Calculated properties

When B2O3 (Pbcn, #60) is calculated with r²SCAN, the shear modulus is 171 GPa and the Young's modulus is 380 GPa. When B2O3 (amorphous) is measured, the Young's modulus is 17.4 GPa (293 K). When B2O3 (amorphous, glass) is measured, the shear modulus is 6.55 GPa (298 K).
We ran r²SCAN on WTiC2 (P63/mmc, #194) and found that its shear modulus is 242.7 GPa and its Young's modulus is 585 GPa.
We ran r²SCAN on Fe2IrBe (P42/mmc) and found that its shear modulus is 85 GPa and its Young's modulus is 225 GPa.
We ran r2SCAN+rVV10 on Y2SbTeCl (R3m, #160) and found that its shear modulus is 19 GPa and its Young's modulus is 47 GPa.
We ran r²SCAN on MgB2O4 (I-4) and found that its shear modulus is 101 GPa and its Young's modulus is 255 GPa.
We ran r²SCAN on AuPd6Fe (Fm-3m, #225) and found that its shear modulus is 56 GPa and its Young's modulus is 153 GPa.
When TiCaO2 (R-3m, #166) is calculated with r2SCAN+U, the shear modulus is 85 GPa and the Young's modulus is 211 GPa.
We ran r²SCAN on Sn2CaBaGe2 (P-3m1, #164) and found that its shear modulus is 26 GPa and its Young's modulus is 66 GPa.
We ran r²SCAN on Ta3WMo (C2/m) and found that its shear modulus is 79 GPa and its Young's modulus is 212 GPa.
We ran r²SCAN on CoFe3As4 (Pm, #6) and found that its shear modulus is 81 GPa and its Young's modulus is 189 GPa.
We ran r2SCAN+rVV10 on AuMoGeP3 (R3m, #160) and found that its shear modulus is 46 GPa and its Young's modulus is 122 GPa.
We ran r2SCAN+U on perovskite VDyO3 and found that its shear modulus is 90 GPa and its Young's modulus is 237 GPa.